First-principles data

- BiSbSeTe2, isolated sheet: DFT (PBE) mean 2D Young's modulus 52.46 N/m
- BaBrI, sheet: SevenNet-l3i5 (machine-learned potential) mean 2D Young's modulus 7.57 N/m
- SeTeW, isolated sheet: WC mean 2D Young's modulus 108.5 N/m
- tungsten disulfide, isolated sheet: Stillinger-Weber (force field) mean 2D Young's modulus 123.1 N/m
- C2SbTa, isolated sheet: SevenNet-l3i5 (machine-learned potential) mean 2D Young's modulus 107.0 N/m
- SSeSn, isolated sheet: DFT (LDA) mean 2D Young's modulus 66.24 N/m
- lithium tetrabromoaluminate, isolated sheet: DFT (PBEsol) mean 2D Young's modulus 31.00 N/m
- ReSTe, isolated sheet: PET-OMat-S (machine-learned potential) mean 2D Young's modulus 60.50 N/m
- silver bromide, isolated sheet: DFT (PBEsol) mean 2D Young's modulus 9.88 N/m
- MoTe2, sheet: RPBE mean 2D Young's modulus 70.47 N/m
- tantalum ditelluride, isolated sheet: MACE-MPA-0 (machine-learned potential) mean 2D Young's modulus 50.43 N/m
- indium monoselenide, isolated sheet: SevenNet-0 (machine-learned potential) mean 2D Young's modulus 33.41 N/m
- HfO2, sheet: DFT (PBE) mean 2D Young's modulus 160.3 N/m
- gallium germanium telluride, isolated sheet: DFT (LDA) mean 2D Young's modulus 105.5 N/m
- Bi2SnTe4, isolated sheet: DFT (r2SCAN) mean 2D Young's modulus 76.88 N/m
- lead bromide, isolated sheet: DFT (LDA) mean 2D Young's modulus 14.18 N/m
- HfSe2, sheet: DFT (PBE) mean 2D Young's modulus 69.93 N/m
- STeTi, isolated sheet: CHGNet 0.3.0 (machine-learned potential) mean 2D Young's modulus 25.24 N/m
- BiSbTe3, isolated sheet: r²SCAN+D3(BJ) mean 2D Young's modulus 59.48 N/m
- hafnium trisulfide, isolated sheet: DFT (PBE) mean 2D Young's modulus 93.58 N/m
- stannous chloride, isolated sheet: DFT (PBE) mean 2D Young's modulus 16.26 N/m
- boron nitride, isolated sheet: DFT (PBEsol) mean 2D Young's modulus 276.7 N/m
- SnGeSe4, sheet: WC mean 2D Young's modulus 63.65 N/m
- indium monotelluride, isolated sheet: DFT (LDA) mean 2D Young's modulus 18.56 N/m
- MoNbTe4, isolated sheet: PET-OMAD-S (machine-learned potential) mean 2D Young's modulus 52.77 N/m
- antimony telluride, isolated sheet: DFT (PBEsol) mean 2D Young's modulus 58.82 N/m
- ordered W0.5Mo0.5Se2, isolated sheet: DFT (PBE) mean 2D Young's modulus 109.7 N/m
- ordered W0.5Mo0.5Te2, isolated sheet: DFT (PBE) mean 2D Young's modulus 81.96 N/m
- tin diselenide, isolated sheet: DFT (PBE) mean 2D Young's modulus 56.33 N/m
- GeTe, sheet: DFT (PBE) mean 2D Young's modulus 37.61 N/m
- ordered PbS0.5Se0.5, isolated sheet: DFT (r2SCAN) mean 2D Young's modulus 39.19 N/m
- MoSSe, sheet: DFT (LDA) mean 2D Young's modulus 126.4 N/m